Relaxed structures from a DFT study of S at the coincidence interface of Ru(0001) with N-terminated WC-type TaN(0001)

They can include metastable forms and reference structures, such as a clean host or a free molecule. Learned potentials proposed many of the starting structures, and made any amorphous part.

A slab (N52Ru96STa39), relaxed in r2SCAN with the first 42 atoms held:
188
Lattice="10.8172 0 0 -5.4086 9.368 0 0 0 33.39" pbc="T T F"
Ta 4.583 0.255 13.347
Ta -0.413 1.661 13.347
Ta 8.302 3.828 13.335
Ta 3.303 5.285 13.347
Ta 6.23 6.021 13.335
Ta -1.652 6.719 13.335
Ta 7.492 0.954 13.354
Ta 2.491 2.4 13.387
Ta 5.381 3.136 13.359
Ta 0.409 4.535 13.359
Ta 1.243 7.454 13.354
Ta 4.147 8.16 13.354
Ta -3.725 8.898 13.359
N -2.918 5.523 14.436
N 7.064 2.662 14.49
N -0.89 3.343 14.483
N 4.998 4.857 14.483
N -0.022 6.229 14.49
N 5.84 7.677 14.49
N -2.044 8.369 14.483
N 9.161 0.468 14.593
N 1.214 1.15 14.598
N 4.213 1.919 14.598
N 2.047 4.132 14.598
N 2.891 6.958 14.593
N 0.83 9.143 14.593
Ru 2.39 0.808 16.337
Ru 5.179 0.779 16.27
Ru 7.926 0.835 16.33
Ru -0.256 0.883 16.27
Ru 3.921 3.108 16.337
Ru 1.163 3.284 16.337
Ru 2.551 5.538 16.27
Ru 3.827 7.844 16.33
Ru 1.129 7.889 16.33
Ru 6.608 3.131 16.376
Ru -1.511 3.24 16.385
Ru 5.219 5.446 16.385
Ru -2.918 5.523 16.42
Ru -0.2 5.601 16.376
Ru -4.344 7.837 16.376
Ru -1.644 7.882 16.385
S 1.669 7.861 5.28
N 2.769 7.118 6.35
N 0.958 8.979 6.35
N 9.054 0.41 6.495
N 1.209 1.237 6.531
N 4.182 1.9 6.497
N 7.039 2.646 6.496
N -0.877 3.335 6.503
N 2.021 4.083 6.481
N 4.976 4.844 6.476
N -2.945 5.504 6.477
N -0.087 6.156 6.529
N 5.829 7.691 6.505
N -2.08 8.363 6.474
Ta 4.539 0.236 7.53
Ta 7.468 1.015 7.537
Ta -0.477 1.628 7.5
Ta 2.526 2.4 7.537
Ta 5.351 3.13 7.492
Ta 8.298 3.825 7.481
Ta 0.418 4.531 7.488
Ta 3.316 5.245 7.519
Ta 6.22 6.01 7.464
Ta -1.69 6.739 7.48
Ta 4.213 8.175 7.54
Ta -3.73 8.941 7.514
Ta 1.188 7.388 7.686
N 2.896 6.962 9.037
N 0.827 9.117 9.04
N 9.167 0.492 9.098
N 1.259 1.191 9.115
N 4.143 1.911 9.104
N 7.081 2.632 9.093
N -0.828 3.357 9.087
N 2.095 4.07 9.094
N 4.958 4.788 9.082
N -2.923 5.529 9.065
N 0.013 6.258 9.131
N 5.81 7.707 9.098
N -2.084 8.432 9.09
Ta 6.228 6.006 10.445
Ta 4.573 0.244 10.465
Ta 7.488 0.96 10.466
Ta -0.414 1.679 10.468
Ta 2.491 2.398 10.488
Ta 5.402 3.119 10.463
Ta 8.318 3.842 10.451
Ta 0.412 4.556 10.468
Ta 3.321 5.279 10.461
Ta -1.67 6.726 10.455
Ta 1.246 7.447 10.493
Ta 4.155 8.166 10.467
Ta -3.747 8.889 10.472
N -2.922 5.523 11.842
N 9.152 0.469 11.89
N 1.253 1.196 11.899
N 4.155 1.93 11.894
N 7.07 2.639 11.866
N -0.838 3.345 11.865
N 2.068 4.077 11.895
N 4.972 4.809 11.86
N -0.009 6.24 11.875
N 2.902 6.963 11.894
N 5.816 7.683 11.868
N -2.069 8.414 11.865
N 0.832 9.139 11.893
Ru 1.136 1.635 18.403
Ru 3.83 1.611 18.403
Ru 6.527 1.604 18.411
Ru 9.247 1.621 18.406
Ru -0.201 3.958 18.439
Ru 2.504 3.956 18.403
Ru 5.185 3.953 18.439
Ru 1.161 6.295 18.411
Ru 3.845 6.306 18.406
Ru -0.214 8.642 18.406
Ru 2.49 8.646 18.39
Ru -2.922 8.659 18.439
Ru 5.19 8.67 18.411
Ru 7.892 3.961 18.452
Ru -1.562 6.298 18.452
Ru 6.549 6.31 18.452
Ru -0.216 0.848 20.541
Ru 5.186 0.832 20.542
Ru 7.896 0.84 20.529
Ru 2.499 5.519 20.542
Ru 1.138 7.861 20.53
Ru 3.845 7.866 20.53
Ru 2.481 0.842 20.565
Ru -1.567 3.186 20.558
Ru 1.145 3.186 20.566
Ru 3.843 3.171 20.565
Ru 6.549 3.175 20.559
Ru -2.919 5.523 20.572
Ru -0.212 5.528 20.559
Ru 5.199 5.52 20.559
Ru -4.277 7.865 20.559
Ru -1.571 7.861 20.558
Ru 1.135 1.619 22.712
Ru 3.842 1.619 22.712
Ru 6.546 1.617 22.706
Ru 9.248 1.616 22.702
Ru -0.215 3.961 22.706
Ru 2.488 3.964 22.712
Ru 5.191 3.961 22.706
Ru 7.896 3.96 22.71
Ru -1.566 6.305 22.711
Ru 1.138 6.307 22.706
Ru 3.837 6.307 22.702
Ru 6.543 6.306 22.71
Ru -2.92 8.648 22.706
Ru -0.212 8.648 22.703
Ru 2.488 8.646 22.693
Ru 5.189 8.647 22.706
Ru -0.219 0.839 24.835
Ru 2.486 0.84 24.841
Ru 5.192 0.839 24.835
Ru 7.896 0.838 24.835
Ru -1.568 3.18 24.837
Ru 1.135 3.181 24.84
Ru 3.838 3.18 24.84
Ru 6.542 3.18 24.839
Ru -2.922 5.523 24.841
Ru -0.216 5.523 24.839
Ru 2.487 5.524 24.835
Ru 5.189 5.522 24.837
Ru -4.275 7.867 24.839
Ru -1.57 7.867 24.838
Ru 1.135 7.867 24.835
Ru 3.837 7.865 24.835
Ru 1.136 1.621 26.887
Ru 3.838 1.621 26.887
Ru 6.546 1.618 26.884
Ru 9.248 1.619 26.884
Ru -0.215 3.963 26.883
Ru 2.487 3.961 26.887
Ru 5.191 3.96 26.883
Ru 7.897 3.96 26.881
Ru -1.568 6.306 26.881
Ru 1.136 6.307 26.884
Ru 3.839 6.305 26.884
Ru 6.542 6.304 26.881
Ru -2.923 8.648 26.884
Ru -0.216 8.647 26.884
Ru 2.487 8.646 26.882
Ru 5.189 8.645 26.884

A slab (N52Ru96STa39), relaxed in r2SCAN with the first 42 atoms held:
188
Lattice="10.8172 0 0 -5.4086 9.368 0 0 0 33.39" pbc="T T F"
Ta 4.583 0.255 13.347
Ta -0.413 1.661 13.347
Ta 8.302 3.828 13.335
Ta 3.303 5.285 13.347
Ta 6.23 6.021 13.335
Ta -1.652 6.719 13.335
Ta 7.492 0.954 13.354
Ta 2.491 2.4 13.387
Ta 5.381 3.136 13.359
Ta 0.409 4.535 13.359
Ta 1.243 7.454 13.354
Ta 4.147 8.16 13.354
Ta -3.725 8.898 13.359
N -2.918 5.523 14.436
N 7.064 2.662 14.49
N -0.89 3.343 14.483
N 4.998 4.857 14.483
N -0.022 6.229 14.49
N 5.84 7.677 14.49
N -2.044 8.369 14.483
N 9.161 0.468 14.593
N 1.214 1.15 14.598
N 4.213 1.919 14.598
N 2.047 4.132 14.598
N 2.891 6.958 14.593
N 0.83 9.143 14.593
Ru 2.39 0.808 16.337
Ru 5.179 0.779 16.27
Ru 7.926 0.835 16.33
Ru -0.256 0.883 16.27
Ru 3.921 3.108 16.337
Ru 1.163 3.284 16.337
Ru 2.551 5.538 16.27
Ru 3.827 7.844 16.33
Ru 1.129 7.889 16.33
Ru 6.608 3.131 16.376
Ru -1.511 3.24 16.385
Ru 5.219 5.446 16.385
Ru -2.918 5.523 16.42
Ru -0.2 5.601 16.376
Ru -4.344 7.837 16.376
Ru -1.644 7.882 16.385
S 6.223 6.004 3.441
Ta 6.238 6.001 5.614
N 4.945 4.742 6.388
N -2.835 5.503 6.37
N 5.801 7.751 6.388
N 9.136 0.456 6.549
N 7.042 2.683 6.521
N -0.007 6.26 6.545
N 2.964 6.962 6.527
N -2.109 8.351 6.522
N 1.258 1.14 6.564
N 4.186 1.911 6.555
N -0.885 3.376 6.556
N 2.122 4.116 6.565
N 0.83 9.124 6.551
Ta 4.529 0.209 7.507
Ta 7.486 1.002 7.502
Ta 5.358 3.16 7.531
Ta 8.301 3.903 7.52
Ta 3.396 5.26 7.535
Ta -1.683 6.657 7.514
Ta 1.286 7.417 7.503
Ta 4.222 8.18 7.525
Ta -3.794 8.84 7.539
Ta -0.408 1.723 7.556
Ta 2.451 2.383 7.565
Ta 0.45 4.525 7.557
N 9.145 0.503 9.108
N 1.241 1.229 9.136
N 4.13 1.903 9.117
N 7.064 2.629 9.089
N -0.802 3.344 9.127
N 2.05 4.052 9.136
N 4.881 4.7 9.107
N -2.777 5.481 9.092
N 0.028 6.228 9.105
N 2.901 6.962 9.093
N 5.784 7.826 9.107
N -2.08 8.414 9.091
N 0.829 9.124 9.1
Ta 6.234 6.003 10.324
Ta 4.574 0.237 10.476
Ta 7.481 0.958 10.474
Ta -0.421 1.682 10.493
Ta 2.486 2.393 10.51
Ta 5.387 3.116 10.472
Ta 8.326 3.841 10.459
Ta 0.419 4.555 10.494
Ta 3.316 5.269 10.474
Ta -1.656 6.714 10.456
Ta 1.246 7.446 10.474
Ta 4.157 8.176 10.469
Ta -3.754 8.894 10.475
N -2.93 5.527 11.827
N 9.147 0.467 11.9
N 1.251 1.192 11.911
N 4.156 1.926 11.906
N 7.066 2.635 11.878
N -0.839 3.347 11.881
N 2.072 4.073 11.911
N 4.981 4.814 11.851
N -0.002 6.249 11.879
N 2.897 6.966 11.899
N 5.818 7.674 11.853
N -2.07 8.414 11.875
N 0.833 9.133 11.894
Ru 1.136 1.633 18.403
Ru 3.83 1.609 18.403
Ru 6.527 1.603 18.41
Ru 9.247 1.62 18.406
Ru -0.201 3.957 18.44
Ru 2.504 3.954 18.403
Ru 5.185 3.951 18.439
Ru 1.162 6.293 18.411
Ru 3.845 6.305 18.406
Ru -0.213 8.641 18.406
Ru 2.49 8.644 18.39
Ru -2.922 8.658 18.439
Ru 5.191 8.669 18.411
Ru 7.893 3.959 18.453
Ru -1.561 6.297 18.452
Ru 6.549 6.309 18.452
Ru -0.216 0.845 20.541
Ru 5.187 0.829 20.542
Ru 7.896 0.837 20.529
Ru 2.5 5.516 20.542
Ru 1.138 7.858 20.529
Ru 3.845 7.863 20.53
Ru 2.482 0.839 20.565
Ru -1.567 3.183 20.558
Ru 1.146 3.182 20.565
Ru 3.843 3.168 20.565
Ru 6.55 3.172 20.558
Ru -2.918 5.52 20.572
Ru -0.211 5.525 20.559
Ru 5.2 5.517 20.558
Ru -4.276 7.862 20.559
Ru -1.57 7.858 20.558
Ru 1.136 1.614 22.712
Ru 3.843 1.615 22.712
Ru 6.547 1.612 22.706
Ru 9.249 1.611 22.702
Ru -0.214 3.957 22.706
Ru 2.489 3.959 22.712
Ru 5.193 3.957 22.706
Ru 7.897 3.955 22.71
Ru -1.565 6.3 22.711
Ru 1.14 6.302 22.706
Ru 3.839 6.302 22.702
Ru 6.544 6.301 22.71
Ru -2.919 8.643 22.706
Ru -0.211 8.643 22.703
Ru 2.489 8.641 22.692
Ru 5.19 8.642 22.706
Ru -0.218 0.833 24.835
Ru 2.488 0.834 24.841
Ru 5.193 0.833 24.835
Ru 7.897 0.832 24.835
Ru -1.567 3.174 24.837
Ru 1.136 3.175 24.84
Ru 3.84 3.175 24.84
Ru 6.543 3.174 24.839
Ru -2.921 5.518 24.841
Ru -0.215 5.517 24.839
Ru 2.488 5.519 24.835
Ru 5.19 5.517 24.837
Ru -4.274 7.861 24.839
Ru -1.568 7.861 24.838
Ru 1.137 7.861 24.835
Ru 3.838 7.86 24.835
Ru 1.138 1.615 26.887
Ru 3.84 1.615 26.887
Ru 6.547 1.612 26.884
Ru 9.25 1.613 26.884
Ru -0.214 3.957 26.883
Ru 2.489 3.955 26.887
Ru 5.192 3.954 26.883
Ru 7.898 3.954 26.881
Ru -1.566 6.299 26.881
Ru 1.138 6.301 26.884
Ru 3.841 6.298 26.884
Ru 6.544 6.298 26.881
Ru -2.922 8.642 26.884
Ru -0.215 8.641 26.884
Ru 2.489 8.64 26.881
Ru 5.19 8.639 26.884
